Na<sub>2</sub>Ta<sub>2</sub>O<sub>5</sub>F<sub>2</sub> [Ima2] | r²SCAN | formation energy: -3.05 eV/atom